First-principles data

[MACE-MPA-0 (machine-learned potential)] bcc Fe in Im-3m, neutral interstitial N atom, 32-atom cell, chemical potentials of the pure elements: defect formation energy = 0.13 eV
[DFT (PBE)] L10 NiCu (remark: doubtful): net magnetic moment μ = 0.08 μB/atom
[DFT (PBEsol)] tetragonal CoCuLaGe2 (100) in I-4m2, thickness t = 4.1 Å: net magnetic moment μ = 0.00 μB/atom
[DFT (PBEsol)] Co2MoB4, (001)-oriented slab, thickness ≈ 12 Å, Fe substituted for the outermost Co: avg. NN distance rNN = 1.932 Å, vertical height h between the lowest and highest atoms = 10.71 Å, nearest-neighbour distance from a substitution site to the rest of the slab = 2.014 Å
[DFT-LDA] gamma-Ni3Mo (100), thickness t = 6.2 Å: vacuum work function = 5.31 eV
[DFT (PBE)] rhombohedral Zn2STe in R3m (remark: doubtful: it includes the strain energy of another functional's geometry): enthalpy of formation = -0.44 eV atom⁻¹
[PW91] Mo3Se5S, sheet (remark: doubtful): electron affinity = 4.22 eV
[DFT (PBE)] tetragonal Al6CuIrMo (100) in I4mm, thickness t = 8.0 Å: density of states within about 0.2 eV of the Fermi energy = 0.493 states/eV per atom
[DFT-LDA] InGa3Se4 in Cm, sheet, 2 layers (remark: doubtful): electron affinity = 4.48 eV
[PET-MAD-S 1.6 (machine-learned potential)] hexagonal BaNa4Cs in P-6m2: elastic tensor component C44 = 2.91 GPa, ω_max(Γ) of the simulation cell = 121.7 cm-1, Poisson's ratio νH in the Hill approximation = 0.287, longitudinal sound velocity vl (polycrystalline) = 2.288 km s⁻¹, polycrystalline transverse sound velocity = 1.250 km s⁻¹, θD from elastic constants = 111.8 K
[r2SCAN meta-GGA] monoclinic W6C5 (110) in C2/m, thickness t = 13.1 Å: avg. NN distance rNN = 2.070 Å, separation of the film's two opposite outermost atomic planes = 11.97 Å, min. internuclear distance = 1.956 Å
[MACE-MPA-0 (machine-learned potential)] monoclinic Ni2FeTi2Zr (010) in P2_1/m, thickness t = 8.2 Å (remark: doubtful): E_surf = 1.97 J/m²
[DFT-LDA] monoclinic Cd2AgCCl in Pm, Hg at the Ag position, 1 out of 6: theoretical width of the largest electronic gap close to EF = 0.631 eV, theoretical occupied-unoccupied gap = 0.000 eV
[DFT-LDA] monoclinic Sn3Ge7 in Cm, neutral Ge-on-Sn antisite defect (site 1 of 3), 30-atom simulation cell: density of states within about 0.4 eV of the Fermi energy = 0.100 states/eV per atom
[DFT (PBEsol)] hexagonal NbTaN2 in P-6m2: elastic tensor component C13 = 187.1 GPa, elastic tensor component C33 = 672.8 GPa, elastic tensor component C44 = 220.2 GPa
[PBE+D3(BJ)] cubic Na2S (110) in Fm-3m, thickness t = 15.8 Å: electron affinity = 2.25 eV